Computed values

r²SCAN+rVV10 gives the (110) surface of HgZn2BeTe4 [P-42m] a surface energy σ of 0.39 J m-2.
r²SCAN+rVV10 gives Cd6Sb2Te4Zn(1 0 6) [C2/c, No. 15] a surface energy σ of 0.39 J m-2.
r2SCAN predicts that FeIr8(1 0 0) [I4/mmm, No. 139] has a surface energy σ of 2.91 J m-2.
r²SCAN+rVV10 gives AlCuMg2Te4(1 0 3) [I-4, No. 82] a surface energy σ of 0.58 J m-2.
r2SCAN gives Be12Mo(1 1 2) [I4/mmm, No. 139] a surface energy σ of 2.56 J m-2.
r2SCAN predicts that CuMnS2(1 1 0) [I-42d, No. 122] has a surface energy σ of 0.60 J m-2.
r²SCAN+rVV10 gives B2O6S(1 1 0) [I4/m, No. 87] a surface energy σ of 0.24 J m-2.
r²SCAN+rVV10 predicts that Hg2Se3TeZn2(1 0 0) [C2, No. 5] has a surface energy σ of 0.41 J m-2.